Simulation summary

Calculations on Te4O9 [R-3] with r²SCAN+rVV10 yield an elastic stiffness constant C15 of 11.6 GPa.
Calculations on AlLaMgNi [#36] with r²SCAN yield an elastic stiffness constant C44 of 43.0 GPa, an elastic stiffness constant C55 of 59.8 GPa and an elastic stiffness constant C66 of 41.3 GPa.
With r²SCAN+U, we obtain for MnAlCrO4 [Imma] an elastic stiffness constant C44 of 103 GPa, an elastic stiffness constant C55 of 110 GPa and an elastic stiffness constant C66 of 51.4 GPa.
Calculations on Ca2PdSi2 [C2/m] with r²SCAN yield an elastic stiffness constant C11 of 117 GPa, an elastic stiffness constant C12 of 55.1 GPa, an elastic stiffness constant C13 of 51.7 GPa, an elastic stiffness constant C22 of 133 GPa, an elastic stiffness constant C23 of 41.6 GPa and an elastic stiffness constant C33 of 122 GPa.
Calculations on Nb2Te [#12] with r²SCAN yield an elastic stiffness constant C46 of -0.3 GPa.
With r²SCAN, we obtain for Ru4Ta5W [#123] an elastic stiffness constant C11 of 331 GPa, an elastic stiffness constant C12 of 255 GPa, an elastic stiffness constant C13 of 201 GPa, an elastic stiffness constant C33 of 383 GPa, an elastic stiffness constant C44 of 91.8 GPa and an elastic stiffness constant C66 of 90.7 GPa.
With r²SCAN+U, we obtain for FeLaMgNiO6 [#7] an elastic stiffness constant C11 of 288 GPa, an elastic stiffness constant C12 of 124 GPa, an elastic stiffness constant C13 of 115 GPa, an elastic stiffness constant C22 of 290 GPa, an elastic stiffness constant C23 of 107 GPa and an elastic stiffness constant C33 of 270 GPa.
With r²SCAN, we obtain for Pt3Rh3Zr2 [#47] an elastic stiffness constant C44 of 146 GPa, an elastic stiffness constant C55 of 145 GPa and an elastic stiffness constant C66 of 146 GPa.
Calculations on NSc2 [#166] with r²SCAN yield an elastic stiffness constant C11 of 251 GPa, an elastic stiffness constant C12 of 66.5 GPa, an elastic stiffness constant C13 of 31.9 GPa, an elastic stiffness constant C33 of 201 GPa, an elastic stiffness constant C44 of 29.0 GPa and an elastic stiffness constant C14 of -18.3 GPa.
With r²SCAN+U, we obtain for BaFe2(P2O7)2 [C2/c] an elastic stiffness constant C44 of 28.1 GPa, an elastic stiffness constant C55 of 62.3 GPa, an elastic stiffness constant C66 of 56.3 GPa, an elastic stiffness constant C15 of 3.6 GPa, an elastic stiffness constant C25 of 12.5 GPa and an elastic stiffness constant C35 of 7.2 GPa.
Calculations on La2Ir2Ga3 [C2/m] with r²SCAN yield an elastic stiffness constant C11 of 126 GPa, an elastic stiffness constant C12 of 98.5 GPa, an elastic stiffness constant C13 of 75.1 GPa, an elastic stiffness constant C22 of 181 GPa, an elastic stiffness constant C23 of 93.1 GPa and an elastic stiffness constant C33 of 158 GPa.
Calculations on FMnO3Ta [#2] with r²SCAN+U yield an elastic stiffness constant C24 of 4.0 GPa, an elastic stiffness constant C25 of -0.1 GPa, an elastic stiffness constant C26 of -1.0 GPa, an elastic stiffness constant C34 of 33.0 GPa, an elastic stiffness constant C35 of 1.5 GPa and an elastic stiffness constant C36 of 0.2 GPa.